Q: What does r²SCAN give for Na$_3$PaU$_2$S$_6$ in C2/m, monoclinic?
A: The electrons per atom (filled shells, Pa 6d) is 2.5, the electrons per atom (filled shells, Pa 5f) is 1.8, the band centre from the Fermi level (filled shells, Pa 5f) is -1.49 eV, the electrons per atom (filled shells, U 6d) is 2.3, the electrons per atom (filled shells, U 5f) is 3.0 and the band centre from the Fermi level (filled shells, U 5f) is -1.06 eV.

Task: estimate the r²SCAN result for AgPdAuF6 in P42nm.
Answer: electrons per atom (filled shells, F 2p) 5.6 and band centre from the valence band top (filled shells, F 2p) -4.54 eV

Q: What does r²SCAN give for Pd$_6$PtCu$_5$ in Cmmm, orthorhombic?
A: The electrons per atom (filled shells, Pd 4d) is 9.4, the band centre from the Fermi level (filled shells, Pd 4d) is -2.65 eV, the electrons per atom (filled shells, Pt 5d) is 9.1, the band centre from the Fermi level (filled shells, Pt 5d) is -2.97 eV, the electrons per atom (filled shells, Cu 3d) is 9.8 and the band centre from the Fermi level (filled shells, Cu 3d) is -2.17 eV.

Q: What does r²SCAN give for YZrIn$_6$ in P4/mmm, tetragonal?
A: The electrons per atom (filled shells, In 5p) is 2.0 and the band centre from the Fermi level (filled shells, In 5p) is -3.54 eV.

Q: What does r²SCAN give for alpha′-Ca(BH$_4$)$_2$?
A: The electrons per atom (filled shells, B 2p) is 2.9, the band centre from the valence band top (filled shells, B 2p) is -0.95 eV, the electrons per atom (filled shells, H 1s) is 1.0 and the band centre from the valence band top (filled shells, H 1s) is -2.30 eV.

Task: estimate the r²SCAN result for MnRhPtGa in I-4m2.
Answer: electrons per atom (filled shells, Ga 4s) 1.2, band centre from the Fermi level (filled shells, Ga 4s) -7.68 eV, electrons per atom (filled shells, Ga 4p) 2.4 and band centre from the Fermi level (filled shells, Ga 4p) -4.42 eV

Q: What does r2SCAN+U give for CsNi2F6 in Fd-3m?
A: The electrons per atom (filled shells, Cs 5p) is 6.0, the band centre from the Fermi level (filled shells, Cs 5p) is -5.77 eV, the electrons per atom (filled shells, Ni 3d) is 8.0, the band centre from the Fermi level (filled shells, Ni 3d) is -2.65 eV, the electrons per atom (filled shells, F 2p) is 5.7 and the band centre from the Fermi level (filled shells, F 2p) is -3.30 eV.

Q: What does r²SCAN give for ScPd$_6$Si$_4$ in P$\bar{6}$m2, hexagonal?
A: The electrons per atom (filled shells, Sc 3d) is 1.8, the band centre from the Fermi level (filled shells, Sc 3d) is -2.27 eV, the electrons per atom (filled shells, Pd 4d) is 9.3, the band centre from the Fermi level (filled shells, Pd 4d) is -4.28 eV, the electrons per atom (filled shells, Si 3p) is 2.8 and the band centre from the Fermi level (filled shells, Si 3p) is -4.36 eV.

Task: estimate the r²SCAN result for Sr$_2$SnGe$_3$ in Pnma, orthorhombic.
Answer: electrons per atom (filled shells, Sn 5s) 1.4, band centre from the Fermi level (filled shells, Sn 5s) -7.84 eV, electrons per atom (filled shells, Sn 5p) 2.6, band centre from the Fermi level (filled shells, Sn 5p) -3.83 eV, electrons per atom (filled shells, Ge 4s) 1.6 and band centre from the Fermi level (filled shells, Ge 4s) -8.54 eV

Q: What does r²SCAN give for PdCuAg$_2$ in Pmma, orthorhombic?
A: The electrons per atom (filled shells, Pd 4d) is 9.5, the band centre from the Fermi level (filled shells, Pd 4d) is -2.42 eV, the electrons per atom (filled shells, Cu 3d) is 9.8, the band centre from the Fermi level (filled shells, Cu 3d) is -2.20 eV, the electrons per atom (filled shells, Ag 4d) is 9.9 and the band centre from the Fermi level (filled shells, Ag 4d) is -4.72 eV.

Task: estimate the r2SCAN+rVV10 result for C$_{10}$H$_{15}$N$_3$O$_8$ in P1, triclinic.
Answer: electrons per atom (filled shells, C 2p) 2.4, band centre from the valence band top (filled shells, C 2p) -5.45 eV, electrons per atom (filled shells, H 1s) 0.6, band centre from the valence band top (filled shells, H 1s) -6.50 eV, electrons per atom (filled shells, O 2p) 4.7 and band centre from the valence band top (filled shells, O 2p) -3.23 eV

Task: estimate the r²SCAN result for Na$_2$RaSi$_2$O$_6$ in P2$_1$, monoclinic.
Answer: electrons per atom (filled shells, Si 3p) 0.9, band centre from the valence band top (filled shells, Si 3p) -3.86 eV, electrons per atom (filled shells, O 2p) 5.2 and band centre from the valence band top (filled shells, O 2p) -2.05 eV

Q: What does r²SCAN give for Pt$_6$SnSb in P4/mmm, tetragonal?
A: The electrons per atom (filled shells, Sb 5s) is 1.7, the band centre from the Fermi level (filled shells, Sb 5s) is -10.79 eV, the electrons per atom (filled shells, Sb 5p) is 3.0 and the band centre from the Fermi level (filled shells, Sb 5p) is -6.22 eV.

Task: estimate the r²SCAN result for YAgGe$_2$ in P2$_1$/m, monoclinic.
Answer: electrons per atom (filled shells, Ge 4p) 3.0 and band centre from the Fermi level (filled shells, Ge 4p) -3.72 eV

Task: estimate the r²SCAN result for Ca$_3$Ag$_4$Sn$_2$ in C2/m, monoclinic.
Answer: electrons per atom (filled shells, Ag 4d) 9.9, band centre from the Fermi level (filled shells, Ag 4d) -4.86 eV, electrons per atom (filled shells, Sn 5s) 1.7, band centre from the Fermi level (filled shells, Sn 5s) -7.27 eV, electrons per atom (filled shells, Sn 5p) 3.7 and band centre from the Fermi level (filled shells, Sn 5p) -2.05 eV

Task: estimate the r²SCAN result for NaEu(SO$_4$)$_2$ in P2$_1$/m, monoclinic.
Answer: electrons per atom (filled shells, O 2p) 4.8 and band centre from the valence band top (filled shells, O 2p) -2.86 eV